Relaxed structures from a DFT study of these cases:
- RuO4 adsorbed on amorphous InGaZnO4 with 6.9 OH per nm²
- the reaction O-H* + RuO4 → O-RuO3(OH)* on amorphous InGaZnO4 with 6.9 OH per nm²

They can include metastable forms and reference structures, such as a clean host or a free molecule. Learned potentials proposed many of the starting structures, and made any amorphous part.

A slab (Ga12H14In12O59RuZn12), relaxed in r2SCAN+rVV10 with the first 49 atoms held:
110
Lattice="10.829 0 0 0.3179 10.7511 0 0 0 30" pbc="T T F"
H 6.159 1.301 6.038
H 9.985 6.903 6
O 6.706 1.677 6.732
H 1.832 8.44 6.737
O 10.09 6.826 6.95
O 8.868 9.608 7.05
H 6.772 5.285 7.134
O 2.513 8.651 7.381
H 3.297 10.146 7.561
Zn 3.717 7.121 7.902
Zn 6.086 3.032 8.03
O 6.423 4.947 7.963
O 2.601 5.678 8.016
In 7.698 0.346 8.124
Zn 0.766 6.134 8.088
Ga 9.493 8.29 8.071
O 3.888 10.652 8.162
O 5.386 7.717 8.442
O 4.489 2.702 9.114
O 0.259 7.92 9.051
O 1.716 3.176 9.243
Zn 1.709 9.127 9.236
Ga 4.83 9.322 9.173
O 7.258 2.042 9.269
In 2.622 1.39 9.402
H 9.552 5.044 9.396
O 10.501 5.272 9.447
O 8.415 7.617 9.45
O 6.345 10.305 9.376
In 3.377 4.463 9.578
In 6.727 6.307 9.645
O 9.246 10.39 9.787
O 0.994 0.127 9.881
O 3.435 8.628 10.243
In 5.629 1.426 10.6
O 8.09 4.944 10.619
O 4.987 5.459 10.582
Ga 10.218 0.599 10.681
O 9.913 2.411 10.734
Zn 8.079 2.971 10.749
In 10.23 7.105 10.838
In 7.68 9.351 10.783
In 0.573 3.853 10.89
O 3.678 0.929 11.12
O 2.184 5.177 11.183
Zn 4.381 7.154 11.381
O 6.286 7.765 11.385
O 6.467 2.804 11.964
Zn 2.419 8.978 11.968
O 0.567 8.503 11.881
O 6.586 0.076 11.97
O 1.527 2.357 12.12
O 10.402 5.538 12.213
Zn 5.671 4.571 12.283
Ga 8.68 4.978 12.431
O 8.771 8.319 12.437
O 9.964 0.341 12.521
Ga 2.885 1.195 12.855
O 3.296 7.324 12.903
Ga 7.123 7.536 13.076
Ga 10.284 9.336 13.086
O 8.913 3.308 13.201
O 7.186 5.71 13.219
In 2.298 5.441 13.278
O 3.05 10.111 13.327
In 10.751 2.168 13.459
In 6.514 1.24 13.608
O 4.257 4.626 13.648
O 4.445 1.698 13.816
O 6 8.483 14.169
Zn 4.095 8.613 14.157
O 1.634 1.34 14.46
O 0.978 4.059 14.542
Ga 4.731 3.262 14.746
O 1.301 6.59 14.824
O 10.824 9.623 14.827
O 7.427 0.003 15.05
O 6.588 2.921 15.038
Ga 8.392 3.335 14.997
Zn 1.913 10.302 15.19
H 1.847 7.27 15.276
O 9.715 2.087 15.427
O 8.389 7.888 15.424
Ga 7.042 9.141 15.54
O 9.103 4.895 15.607
O 2.892 8.668 15.731
Zn 9.215 0.296 15.754
Ga 0.215 5.335 15.766
In 1.571 2.578 16.095
Zn 10.311 8.417 16.234
O 4.666 0.382 16.336
O 3.635 3.271 16.256
Ga 8.51 6.395 16.499
H 3.34 8.722 16.583
O 1.515 0.692 17.032
O 10.319 6.676 16.953
H 4.059 2.985 17.084
O 6.086 9.026 17.099
O 0.908 4.238 17.196
O 9.957 10.022 17.352
H 0.759 0.46 17.588
O 7.11 6.414 17.629
H 6.298 8.213 17.591
Ru 5.12 0.395 17.972
H 0.461 4.282 18.044
H 9.269 9.986 18.023
O 6.792 0.403 18.234
H 7.04 5.674 18.236
O 4.625 1.949 18.471
O 4.581 10.088 18.964

A slab (Ga12H14In12O59RuZn12), relaxed in r2SCAN+rVV10 with the first 49 atoms held:
110
Lattice="10.829 0 0 0.3179 10.7511 0 0 0 30" pbc="T T F"
H 6.159 1.301 6.038
H 9.985 6.903 6
O 6.706 1.677 6.732
H 1.832 8.44 6.737
O 10.09 6.826 6.95
O 8.868 9.608 7.05
H 6.772 5.285 7.134
O 2.513 8.651 7.381
H 3.297 10.146 7.561
Zn 3.717 7.121 7.902
Zn 6.086 3.032 8.03
O 6.423 4.947 7.963
O 2.601 5.678 8.016
In 7.698 0.346 8.124
Zn 0.766 6.134 8.088
Ga 9.493 8.29 8.071
O 3.888 10.652 8.162
O 5.386 7.717 8.442
O 4.489 2.702 9.114
O 0.259 7.92 9.051
O 1.716 3.176 9.243
Zn 1.709 9.127 9.236
Ga 4.83 9.322 9.173
O 7.258 2.042 9.269
In 2.622 1.39 9.402
H 9.552 5.044 9.396
O 10.501 5.272 9.447
O 8.415 7.617 9.45
O 6.345 10.305 9.376
In 3.377 4.463 9.578
In 6.727 6.307 9.645
O 9.246 10.39 9.787
O 0.994 0.127 9.881
O 3.435 8.628 10.243
In 5.629 1.426 10.6
O 8.09 4.944 10.619
O 4.987 5.459 10.582
Ga 10.218 0.599 10.681
O 9.913 2.411 10.734
Zn 8.079 2.971 10.749
In 10.23 7.105 10.838
In 7.68 9.351 10.783
In 0.573 3.853 10.89
O 3.678 0.929 11.12
O 2.184 5.177 11.183
Zn 4.381 7.154 11.381
O 6.286 7.765 11.385
O 6.467 2.804 11.964
Zn 2.419 8.978 11.968
O 0.562 8.503 11.887
O 6.598 0.082 11.972
O 1.537 2.352 12.104
O 10.391 5.529 12.207
Zn 5.676 4.576 12.291
O 9.961 0.34 12.523
Ga 8.676 4.963 12.455
O 8.763 8.32 12.464
Ga 2.895 1.19 12.861
O 3.308 7.321 12.904
Ga 7.106 7.544 13.07
Ga 10.281 9.337 13.094
O 8.885 3.278 13.22
O 7.176 5.72 13.211
In 2.322 5.428 13.274
O 3.051 10.106 13.323
In 10.748 2.184 13.428
In 6.566 1.287 13.589
O 4.265 4.601 13.655
O 4.464 1.645 13.851
Zn 4.108 8.618 14.149
O 6.017 8.474 14.2
O 1.622 1.333 14.44
O 0.987 4.071 14.502
Ga 4.719 3.227 14.754
O 1.352 6.609 14.816
O 10.801 9.621 14.843
O 6.596 2.962 15.015
O 7.431 0.061 15.073
Ga 8.414 3.375 15.059
Zn 1.902 10.295 15.187
H 1.89 7.283 15.284
O 9.773 2.129 15.447
O 9.15 5.028 15.387
O 8.336 7.994 15.65
Ga 6.972 9.23 15.593
Zn 9.234 0.327 15.733
Ga 0.237 5.37 15.709
O 2.935 8.698 15.739
In 1.461 2.553 16.085
O 3.578 3.109 16.226
Zn 10.286 8.457 16.301
Ga 8.541 6.382 16.49
H 3.455 8.811 16.544
O 10.34 6.68 16.945
O 1.414 0.668 17.009
H 3.866 3.599 17.006
O 5.853 9.206 17.023
O 0.904 4.268 17.164
O 8.14 3.434 17.448
O 10 10.103 17.379
H 0.631 0.409 17.515
H 5.819 10.043 17.495
O 7.243 5.887 17.652
H 6.626 6.598 17.861
H 0.395 4.318 17.977
O 5.403 4.056 18.09
H 9.356 10.055 18.091
Ru 6.936 3.602 18.644
O 6.733 2.032 19.226
O 7.449 4.504 19.965

A slab (Ga12H14In12O59RuZn12), relaxed in r2SCAN+rVV10 with the first 49 atoms held:
110
Lattice="10.829 0 0 0.3179 10.7511 0 0 0 30" pbc="T T F"
H 6.159 1.301 6.038
H 9.985 6.903 6
O 6.706 1.677 6.732
H 1.832 8.44 6.737
O 10.09 6.826 6.95
O 8.868 9.608 7.05
H 6.772 5.285 7.134
O 2.513 8.651 7.381
H 3.297 10.146 7.561
Zn 3.717 7.121 7.902
Zn 6.086 3.032 8.03
O 6.423 4.947 7.963
O 2.601 5.678 8.016
In 7.698 0.346 8.124
Zn 0.766 6.134 8.088
Ga 9.493 8.29 8.071
O 3.888 10.652 8.162
O 5.386 7.717 8.442
O 4.489 2.702 9.114
O 0.259 7.92 9.051
O 1.716 3.176 9.243
Zn 1.709 9.127 9.236
Ga 4.83 9.322 9.173
O 7.258 2.042 9.269
In 2.622 1.39 9.402
H 9.552 5.044 9.396
O 10.501 5.272 9.447
O 8.415 7.617 9.45
O 6.345 10.305 9.376
In 3.377 4.463 9.578
In 6.727 6.307 9.645
O 9.246 10.39 9.787
O 0.994 0.127 9.881
O 3.435 8.628 10.243
In 5.629 1.426 10.6
O 8.09 4.944 10.619
O 4.987 5.459 10.582
Ga 10.218 0.599 10.681
O 9.913 2.411 10.734
Zn 8.079 2.971 10.749
In 10.23 7.105 10.838
In 7.68 9.351 10.783
In 0.573 3.853 10.89
O 3.678 0.929 11.12
O 2.184 5.177 11.183
Zn 4.381 7.154 11.381
O 6.286 7.765 11.385
O 6.467 2.804 11.964
Zn 2.419 8.978 11.968
O 0.565 8.506 11.883
O 6.593 0.081 11.976
O 1.539 2.353 12.102
O 10.39 5.527 12.207
Zn 5.673 4.574 12.298
O 8.769 8.318 12.437
O 9.948 0.345 12.518
Ga 8.673 4.963 12.451
Ga 2.892 1.191 12.862
O 3.308 7.319 12.903
Ga 7.122 7.543 13.08
Ga 10.274 9.339 13.078
O 8.881 3.28 13.228
O 7.174 5.717 13.211
In 2.324 5.417 13.268
O 3.06 10.103 13.326
In 10.738 2.186 13.418
In 6.548 1.282 13.595
O 4.263 4.596 13.663
O 4.452 1.643 13.87
Zn 4.118 8.609 14.142
O 6.021 8.488 14.199
O 1.599 1.323 14.429
O 0.96 4.058 14.492
Ga 4.696 3.226 14.78
O 1.36 6.591 14.802
O 10.81 9.64 14.816
O 6.587 2.949 15.031
O 7.431 0.058 15.074
Ga 8.402 3.372 15.058
Zn 1.903 10.283 15.162
H 1.901 7.272 15.258
O 9.137 5.009 15.432
O 8.408 7.937 15.439
O 9.761 2.136 15.475
Ga 7.055 9.188 15.566
Zn 9.234 0.326 15.736
Ga 0.239 5.358 15.701
O 2.919 8.673 15.72
In 1.391 2.518 16.085
O 3.501 3.101 16.222
Zn 10.336 8.439 16.234
Ga 8.572 6.422 16.474
H 3.362 8.729 16.574
H 3.576 3.879 16.789
O 10.377 6.689 16.92
O 1.373 0.626 16.992
O 5.291 4.88 17.064
O 6.162 8.984 17.139
O 0.921 4.265 17.162
O 9.962 10.042 17.35
H 0.605 0.351 17.514
O 7.911 3.782 17.592
H 6.012 9.801 17.622
O 7.331 6.292 17.783
H 6.75 7.073 17.78
H 0.412 4.332 17.975
H 9.307 9.953 18.047
Ru 6.342 4.13 18.172
O 5.664 2.601 18.387
O 6.306 4.821 19.704

A slab (Ga12H14In12O59RuZn12), relaxed in r2SCAN+rVV10 with the first 49 atoms held:
110
Lattice="10.829 0 0 0.3179 10.7511 0 0 0 30" pbc="T T F"
H 6.159 1.301 6.038
H 9.985 6.903 6
O 6.706 1.677 6.732
H 1.832 8.44 6.737
O 10.09 6.826 6.95
O 8.868 9.608 7.05
H 6.772 5.285 7.134
O 2.513 8.651 7.381
H 3.297 10.146 7.561
Zn 3.717 7.121 7.902
Zn 6.086 3.032 8.03
O 6.423 4.947 7.963
O 2.601 5.678 8.016
In 7.698 0.346 8.124
Zn 0.766 6.134 8.088
Ga 9.493 8.29 8.071
O 3.888 10.652 8.162
O 5.386 7.717 8.442
O 4.489 2.702 9.114
O 0.259 7.92 9.051
O 1.716 3.176 9.243
Zn 1.709 9.127 9.236
Ga 4.83 9.322 9.173
O 7.258 2.042 9.269
In 2.622 1.39 9.402
H 9.552 5.044 9.396
O 10.501 5.272 9.447
O 8.415 7.617 9.45
O 6.345 10.305 9.376
In 3.377 4.463 9.578
In 6.727 6.307 9.645
O 9.246 10.39 9.787
O 0.994 0.127 9.881
O 3.435 8.628 10.243
In 5.629 1.426 10.6
O 8.09 4.944 10.619
O 4.987 5.459 10.582
Ga 10.218 0.599 10.681
O 9.913 2.411 10.734
Zn 8.079 2.971 10.749
In 10.23 7.105 10.838
In 7.68 9.351 10.783
In 0.573 3.853 10.89
O 3.678 0.929 11.12
O 2.184 5.177 11.183
Zn 4.381 7.154 11.381
O 6.286 7.765 11.385
O 6.467 2.804 11.964
Zn 2.419 8.978 11.968
O 0.567 8.502 11.882
O 6.578 0.074 11.968
O 1.534 2.359 12.115
O 10.401 5.537 12.214
Zn 5.681 4.578 12.281
Ga 8.679 4.979 12.433
O 8.77 8.322 12.426
O 9.969 0.342 12.521
Ga 2.885 1.194 12.853
O 3.295 7.326 12.904
Ga 7.127 7.548 13.097
Ga 10.274 9.336 13.077
O 8.91 3.298 13.188
O 7.188 5.717 13.218
In 2.303 5.437 13.274
O 3.046 10.11 13.329
In 10.754 2.174 13.445
In 6.507 1.241 13.603
O 4.271 4.646 13.653
O 4.436 1.701 13.822
O 5.99 8.5 14.186
Zn 4.09 8.616 14.162
O 1.635 1.336 14.454
O 0.961 4.053 14.53
Ga 4.731 3.263 14.737
O 1.32 6.576 14.834
O 10.81 9.612 14.821
O 7.448 0.013 15.021
O 6.588 2.927 15.022
Ga 8.391 3.32 14.983
Zn 1.889 10.286 15.164
H 1.849 7.277 15.278
O 8.366 7.858 15.328
O 9.734 2.093 15.432
Ga 7.058 9.165 15.542
O 9.112 4.88 15.572
Zn 9.227 0.302 15.744
Ga 0.207 5.333 15.748
O 2.875 8.66 15.733
In 1.518 2.552 16.095
O 3.611 3.222 16.237
Zn 10.272 8.405 16.212
O 4.596 0.409 16.367
Ga 8.474 6.38 16.425
H 3.269 8.72 16.611
H 3.685 3.963 16.848
O 10.275 6.666 16.928
O 1.405 0.652 16.995
O 0.976 4.273 17.187
O 6.312 9.098 17.195
O 9.853 9.985 17.34
O 7.024 6.304 17.492
H 0.681 0.42 17.59
H 6.327 8.195 17.553
H 0.532 4.323 18.037
H 9.117 9.913 17.956
Ru 4.65 0.293 18.059
H 7.059 5.631 18.176
O 3.795 1.635 18.62
O 6.201 0.499 18.695
O 4.142 9.696 18.659

A slab (Ga12H14In12O59RuZn12), relaxed in r2SCAN+rVV10 with the first 49 atoms held:
110
Lattice="10.829 0 0 0.3179 10.7511 0 0 0 30" pbc="T T F"
H 6.159 1.301 6.038
H 9.985 6.903 6
O 6.706 1.677 6.732
H 1.832 8.44 6.737
O 10.09 6.826 6.95
O 8.868 9.608 7.05
H 6.772 5.285 7.134
O 2.513 8.651 7.381
H 3.297 10.146 7.561
Zn 3.717 7.121 7.902
Zn 6.086 3.032 8.03
O 6.423 4.947 7.963
O 2.601 5.678 8.016
In 7.698 0.346 8.124
Zn 0.766 6.134 8.088
Ga 9.493 8.29 8.071
O 3.888 10.652 8.162
O 5.386 7.717 8.442
O 4.489 2.702 9.114
O 0.259 7.92 9.051
O 1.716 3.176 9.243
Zn 1.709 9.127 9.236
Ga 4.83 9.322 9.173
O 7.258 2.042 9.269
In 2.622 1.39 9.402
H 9.552 5.044 9.396
O 10.501 5.272 9.447
O 8.415 7.617 9.45
O 6.345 10.305 9.376
In 3.377 4.463 9.578
In 6.727 6.307 9.645
O 9.246 10.39 9.787
O 0.994 0.127 9.881
O 3.435 8.628 10.243
In 5.629 1.426 10.6
O 8.09 4.944 10.619
O 4.987 5.459 10.582
Ga 10.218 0.599 10.681
O 9.913 2.411 10.734
Zn 8.079 2.971 10.749
In 10.23 7.105 10.838
In 7.68 9.351 10.783
In 0.573 3.853 10.89
O 3.678 0.929 11.12
O 2.184 5.177 11.183
Zn 4.381 7.154 11.381
O 6.286 7.765 11.385
O 6.467 2.804 11.964
Zn 2.419 8.978 11.968
O 0.566 8.501 11.886
O 6.594 0.082 11.97
O 1.54 2.352 12.104
O 10.393 5.527 12.207
Zn 5.677 4.579 12.289
O 8.77 8.317 12.445
O 9.962 0.338 12.52
Ga 8.675 4.965 12.453
Ga 2.898 1.192 12.861
O 3.303 7.321 12.902
Ga 7.118 7.545 13.079
Ga 10.28 9.333 13.089
O 8.881 3.273 13.209
O 7.174 5.718 13.208
In 2.316 5.428 13.277
O 3.049 10.108 13.325
In 10.746 2.178 13.419
In 6.558 1.281 13.589
O 4.266 4.605 13.657
O 4.462 1.652 13.86
O 6.008 8.49 14.18
Zn 4.106 8.611 14.15
O 1.625 1.335 14.436
O 0.972 4.073 14.5
Ga 4.723 3.235 14.76
O 1.344 6.605 14.824
O 10.813 9.622 14.833
O 7.44 0.05 15.047
Ga 8.416 3.369 15.042
O 6.598 2.94 15.053
Zn 1.903 10.295 15.181
H 1.881 7.28 15.29
O 9.776 2.117 15.429
O 9.135 5.013 15.392
O 8.359 7.962 15.504
Ga 7 9.209 15.568
Zn 9.234 0.316 15.724
Ga 0.211 5.373 15.711
O 2.935 8.701 15.74
In 1.443 2.559 16.078
O 3.565 3.133 16.227
Zn 10.27 8.436 16.26
Ga 8.487 6.386 16.463
H 3.446 8.807 16.552
O 10.298 6.676 16.934
O 1.396 0.67 16.998
H 3.799 3.692 16.975
O 5.941 9.121 17.039
O 0.888 4.269 17.166
O 9.959 10.072 17.362
H 0.623 0.408 17.517
O 8.284 3.317 17.461
O 7.138 5.981 17.569
H 5.976 9.929 17.56
H 6.565 6.75 17.683
O 6.755 1.089 17.999
H 0.358 4.307 17.968
H 9.28 10.011 18.039
O 5.584 3.59 18.093
Ru 6.991 2.719 18.387
O 7.39 2.829 20.015

A slab (Ga12H14In12O59RuZn12), relaxed in r2SCAN+rVV10 with the first 49 atoms held:
110
Lattice="10.829 0 0 0.3179 10.7511 0 0 0 30" pbc="T T F"
H 6.159 1.301 6.038
H 9.985 6.903 6
O 6.706 1.677 6.732
H 1.832 8.44 6.737
O 10.09 6.826 6.95
O 8.868 9.608 7.05
H 6.772 5.285 7.134
O 2.513 8.651 7.381
H 3.297 10.146 7.561
Zn 3.717 7.121 7.902
Zn 6.086 3.032 8.03
O 6.423 4.947 7.963
O 2.601 5.678 8.016
In 7.698 0.346 8.124
Zn 0.766 6.134 8.088
Ga 9.493 8.29 8.071
O 3.888 10.652 8.162
O 5.386 7.717 8.442
O 4.489 2.702 9.114
O 0.259 7.92 9.051
O 1.716 3.176 9.243
Zn 1.709 9.127 9.236
Ga 4.83 9.322 9.173
O 7.258 2.042 9.269
In 2.622 1.39 9.402
H 9.552 5.044 9.396
O 10.501 5.272 9.447
O 8.415 7.617 9.45
O 6.345 10.305 9.376
In 3.377 4.463 9.578
In 6.727 6.307 9.645
O 9.246 10.39 9.787
O 0.994 0.127 9.881
O 3.435 8.628 10.243
In 5.629 1.426 10.6
O 8.09 4.944 10.619
O 4.987 5.459 10.582
Ga 10.218 0.599 10.681
O 9.913 2.411 10.734
Zn 8.079 2.971 10.749
In 10.23 7.105 10.838
In 7.68 9.351 10.783
In 0.573 3.853 10.89
O 3.678 0.929 11.12
O 2.184 5.177 11.183
Zn 4.381 7.154 11.381
O 6.286 7.765 11.385
O 6.467 2.804 11.964
Zn 2.419 8.978 11.968
O 0.568 8.501 11.885
O 6.597 0.082 11.974
O 1.536 2.352 12.106
O 10.392 5.526 12.208
Zn 5.676 4.578 12.292
O 8.772 8.322 12.43
O 9.96 0.344 12.522
Ga 8.675 4.962 12.453
Ga 2.892 1.192 12.859
O 3.305 7.32 12.904
Ga 7.126 7.549 13.083
Ga 10.279 9.338 13.08
O 8.883 3.269 13.21
O 7.175 5.72 13.209
In 2.315 5.428 13.271
O 3.042 10.109 13.328
In 10.747 2.185 13.433
In 6.553 1.282 13.589
O 4.259 4.6 13.655
O 4.455 1.645 13.858
Zn 4.104 8.617 14.143
O 6.006 8.501 14.183
O 1.622 1.343 14.445
O 0.986 4.067 14.505
Ga 4.711 3.228 14.757
O 1.327 6.61 14.806
O 10.809 9.64 14.823
O 6.588 2.957 15.016
Ga 8.399 3.362 15.041
O 7.419 0.069 15.088
Zn 1.896 10.302 15.175
H 1.874 7.283 15.267
O 9.144 5.002 15.368
O 8.393 7.943 15.377
O 9.754 2.131 15.462
Ga 7.04 9.193 15.548
Zn 9.232 0.326 15.737
Ga 0.222 5.36 15.703
O 2.91 8.687 15.726
In 1.47 2.557 16.092
O 3.585 3.107 16.243
Zn 10.306 8.427 16.227
Ga 8.51 6.404 16.379
H 3.361 8.745 16.576
O 10.295 6.676 16.916
O 1.401 0.664 17.005
H 3.841 3.677 16.981
O 6.149 8.947 17.118
O 0.899 4.274 17.165
O 9.957 10.036 17.346
H 0.626 0.406 17.524
O 7.11 6.143 17.486
O 7.963 3.702 17.558
H 6.609 6.964 17.628
H 6.055 9.738 17.656
H 0.382 4.317 17.974
O 5.22 4.429 18.057
H 9.317 9.965 18.059
Ru 6.739 4.036 18.697
O 6.498 2.547 19.45
O 7.232 5.069 19.928

A slab (Ga12H14In12O55Zn12), relaxed in r2SCAN+rVV10 with the first 49 atoms held:
105
Lattice="10.829 0 0 0.3179 10.7511 0 0 0 30" pbc="T T F"
H 6.159 1.301 6.038
H 9.985 6.903 6
O 6.706 1.677 6.732
H 1.832 8.44 6.737
O 10.09 6.826 6.95
O 8.868 9.608 7.05
H 6.772 5.285 7.134
O 2.513 8.651 7.381
H 3.297 10.146 7.561
Zn 3.717 7.121 7.902
Zn 6.086 3.032 8.03
O 6.423 4.947 7.963
O 2.601 5.678 8.016
In 7.698 0.346 8.124
Zn 0.766 6.134 8.088
Ga 9.493 8.29 8.071
O 3.888 10.652 8.162
O 5.386 7.717 8.442
O 4.489 2.702 9.114
O 0.259 7.92 9.051
O 1.716 3.176 9.243
Zn 1.709 9.127 9.236
Ga 4.83 9.322 9.173
O 7.258 2.042 9.269
In 2.622 1.39 9.402
H 9.552 5.044 9.396
O 10.501 5.272 9.447
O 8.415 7.617 9.45
O 6.345 10.305 9.376
In 3.377 4.463 9.578
In 6.727 6.307 9.645
O 9.246 10.39 9.787
O 0.994 0.127 9.881
O 3.435 8.628 10.243
In 5.629 1.426 10.6
O 8.09 4.944 10.619
O 4.987 5.459 10.582
Ga 10.218 0.599 10.681
O 9.913 2.411 10.734
Zn 8.079 2.971 10.749
In 10.23 7.105 10.838
In 7.68 9.351 10.783
In 0.573 3.853 10.89
O 3.678 0.929 11.12
O 2.184 5.177 11.183
Zn 4.381 7.154 11.381
O 6.286 7.765 11.385
O 6.467 2.804 11.964
Zn 2.419 8.978 11.968
O 0.571 8.498 11.885
O 6.581 0.078 11.955
O 1.54 2.361 12.117
O 10.396 5.534 12.216
Zn 5.67 4.581 12.293
Ga 8.671 4.981 12.434
O 8.777 8.323 12.411
O 9.969 0.341 12.519
Ga 2.893 1.192 12.856
O 3.3 7.319 12.909
Ga 7.14 7.561 13.123
Ga 10.274 9.334 13.074
O 8.903 3.289 13.181
O 7.175 5.719 13.214
In 2.296 5.443 13.275
O 3.031 10.113 13.327
In 10.752 2.169 13.434
In 6.536 1.255 13.579
O 4.242 4.595 13.664
O 4.454 1.641 13.855
O 5.985 8.529 14.193
Zn 4.09 8.623 14.15
O 1.63 1.347 14.458
O 0.979 4.075 14.531
Ga 4.72 3.229 14.752
O 1.299 6.606 14.823
O 10.817 9.624 14.817
O 7.481 0.022 14.966
O 6.587 2.922 15.037
Ga 8.389 3.321 14.978
O 8.348 7.847 15.223
Zn 1.882 10.303 15.163
H 1.838 7.286 15.28
O 9.747 2.109 15.434
O 9.107 4.893 15.531
Ga 7.077 9.192 15.541
Zn 9.236 0.318 15.738
Ga 0.192 5.357 15.74
O 2.896 8.706 15.738
In 1.493 2.589 16.086
Zn 10.248 8.416 16.188
O 3.64 3.133 16.292
Ga 8.444 6.396 16.361
H 3.322 8.785 16.597
O 10.236 6.686 16.903
O 1.415 0.706 17.018
H 4.067 2.609 16.979
O 0.895 4.279 17.184
O 6.488 9.259 17.24
O 9.75 9.965 17.323
O 7.001 6.341 17.428
H 0.712 0.488 17.642
H 6.422 8.352 17.573
H 8.926 9.845 17.812
H 0.419 4.321 18.017
H 6.989 5.617 18.058

A slab (Ga12H14In12O59RuZn12), relaxed in r2SCAN+rVV10 with the first 49 atoms held:
110
Lattice="10.829 0 0 0.3179 10.7511 0 0 0 30" pbc="T T F"
H 6.159 1.301 6.038
H 9.985 6.903 6
O 6.706 1.677 6.732
H 1.832 8.44 6.737
O 10.09 6.826 6.95
O 8.868 9.608 7.05
H 6.772 5.285 7.134
O 2.513 8.651 7.381
H 3.297 10.146 7.561
Zn 3.717 7.121 7.902
Zn 6.086 3.032 8.03
O 6.423 4.947 7.963
O 2.601 5.678 8.016
In 7.698 0.346 8.124
Zn 0.766 6.134 8.088
Ga 9.493 8.29 8.071
O 3.888 10.652 8.162
O 5.386 7.717 8.442
O 4.489 2.702 9.114
O 0.259 7.92 9.051
O 1.716 3.176 9.243
Zn 1.709 9.127 9.236
Ga 4.83 9.322 9.173
O 7.258 2.042 9.269
In 2.622 1.39 9.402
H 9.552 5.044 9.396
O 10.501 5.272 9.447
O 8.415 7.617 9.45
O 6.345 10.305 9.376
In 3.377 4.463 9.578
In 6.727 6.307 9.645
O 9.246 10.39 9.787
O 0.994 0.127 9.881
O 3.435 8.628 10.243
In 5.629 1.426 10.6
O 8.09 4.944 10.619
O 4.987 5.459 10.582
Ga 10.218 0.599 10.681
O 9.913 2.411 10.734
Zn 8.079 2.971 10.749
In 10.23 7.105 10.838
In 7.68 9.351 10.783
In 0.573 3.853 10.89
O 3.678 0.929 11.12
O 2.184 5.177 11.183
Zn 4.381 7.154 11.381
O 6.286 7.765 11.385
O 6.467 2.804 11.964
Zn 2.419 8.978 11.968
O 0.567 8.501 11.888
O 6.606 0.091 11.97
O 1.553 2.346 12.109
O 10.385 5.504 12.192
Zn 5.681 4.575 12.299
O 9.982 0.329 12.519
Ga 8.675 4.936 12.509
O 8.772 8.31 12.467
Ga 2.942 1.193 12.859
O 3.309 7.334 12.901
Ga 7.106 7.541 13.059
Ga 10.283 9.329 13.105
O 8.844 3.223 13.244
O 7.155 5.722 13.19
In 2.34 5.422 13.275
O 3.058 10.102 13.338
In 10.715 2.191 13.406
In 6.632 1.339 13.575
O 4.262 4.585 13.645
O 4.492 1.639 13.842
O 6.033 8.475 14.188
Zn 4.13 8.583 14.177
O 1.629 1.328 14.375
O 1.002 4.065 14.449
Ga 4.724 3.219 14.768
O 1.359 6.608 14.808
O 10.823 9.588 14.849
O 7.523 0.071 14.997
O 6.602 3.013 14.976
O 9.171 5.127 15.113
Zn 1.933 10.288 15.143
Ga 8.452 3.388 15.166
H 1.882 7.276 15.298
O 9.87 2.13 15.428
Ga 0.207 5.378 15.645
Ga 6.938 9.318 15.573
Zn 9.285 0.339 15.73
O 2.94 8.696 15.74
O 8.266 8.064 15.786
In 1.465 2.574 16.047
O 3.551 3.133 16.208
Zn 10.228 8.454 16.342
Ga 8.481 6.337 16.363
H 3.496 8.907 16.506
O 5.626 9.605 16.787
O 1.466 0.636 16.895
O 10.256 6.641 16.903
H 3.882 3.645 16.976
O 0.813 4.256 17.11
H 5.632 10.505 17.131
O 8.311 3.561 17.17
O 7.023 5.727 17.264
H 0.687 0.343 17.397
O 10.092 10.135 17.377
H 5.085 5.582 17.705
O 6.072 2.48 17.89
H 0.225 4.26 17.87
O 4.993 4.644 17.935
Ru 6.828 4.013 18.074
H 9.487 10.144 18.124
O 7.28 4.177 19.668
